Crystal & Case & Theory & Remark & Result \\
\hline
monoclinic ZrO2 & (Sr_{Zr}–V_{O}) defect complex, charge -1, spin 1/2, on the O site with 3 Zr at a mean 2.09 Å, about C1 symmetry, nucleus: Sr with 6 O at 2.29 to 2.53 Å, part of the defect, 3.78 Å from the atom with the most spin & PBEsol on HSE06 geometries & the isotropic part lacks core polarization & strontium-87 Fermi-contact hyperfine coupling -55.4 MHz; dipolar hyperfine coupling constant T of ⁸⁷Sr (A∥ = a_iso + 2T) -5.67 MHz \\
the reaction Co(acac)3* + O* → Co(CH3C(O)CHC(CH2)O)(acac)2* + OH* on Co(0001) & acac: acetylacetonate & harmonic transition-state theory on rev-vdW-DF2 & this method missed its lab check on barriers; the barrier may be far too high, as the path may not begin at the reactant's lowest pose; only an estimate, as no saddle converged & log10 of the forward rate constant in site⁻¹ s⁻¹ at 200 °C and unit coverages 3.2; log10 of the forward rate constant in site⁻¹ s⁻¹ at 300 °C and unit coverages 4.9; log10 of the forward rate constant in site⁻¹ s⁻¹ at 400 °C and unit coverages 6.1; lg(k_rev/s⁻¹) at 300 °C, site-normalised, unit coverages 5.2 \\
CH3CH(CH3)NCHCH3* on Al-terminated Ni2Al3(10-11) & - & rev-vdW-DF2 & - & shortest C-Al distance (adsorbate C, surface Al) 2.10 Å; shortest N-Al distance (adsorbate N, surface Al) 1.99 Å; C–C bond length in the adsorbate 1.53 Å; longest C-N bond length in the adsorbate 1.51 Å \\
Si vacancy (V_Si) near the Al2O3/4H-SiC(0001) interface & Si-terminated (0001) 4H-SiC/Al2O3 interface 1, site 3.3 Å from it on the 4H-SiC side, bonded to 4 C & HSE06 & one site in one model; this method missed its lab check & optical transition level for charge -2 → -3 above E_V of 4H-SiC 3.12 eV; relaxation energy after the vertical transition from charge -2 to -3 0.38 eV; optical transition level for charge -3 → -2 above E_V of 4H-SiC 2.35 eV; relaxation energy after the vertical transition from charge -3 to -2 0.38 eV; configuration-coordinate difference ΔQ between the -2 and -3 charge states 1.0 amu^½ Å \\